1. hexagonal Ti₃Al₃C₅ [No. 194]: PBE density of states within about 0.4 eV of the Fermi level 0.133 states/eV per atom
2. orthorhombic Ir₂NbVO₈ [No. 47]: PBEsol density of states within about 0.4 eV of the Fermi level 0.430 states/eV per atom, spin polarisation near the Fermi level 27.05 %, largest spin moment on one atom 0.652 μB
3. hexagonal Zr₄Al₃C₆ [No. 194], uniaxial strain ∥ [0001]: -3%: LDA density of states within about 0.4 eV of the Fermi level 0.094 states/eV per atom
4. CoPd [P4/mmm], spins ferromagnetic: r2SCAN density of states within about 0.4 eV of the Fermi level 0.882 states/eV per atom, spin polarisation near the Fermi level -68.52 %, largest spin moment on one atom 2.135 μB; vs measured: CoPd (phase not stated): ordered moment 2 μB (for Co, neutron diffraction)
5. SnHfNb2S8 [P3m1]: LDA density of states within about 0.4 eV of the Fermi level 0.336 states/eV per atom
6. AgCuIn [Cm], +1% biaxial strain in the (001) plane: PBE+D3 density of states within about 0.4 eV of the Fermi level 0.232 states/eV per atom
7. NbAlBi [Cc]: LDA density of states within about 0.4 eV of the Fermi level 0.607 states/eV per atom
8. monoclinic TlTi₅Se₈ [No. 12]: PBE density of states within about 0.4 eV of the Fermi level 0.718 states/eV per atom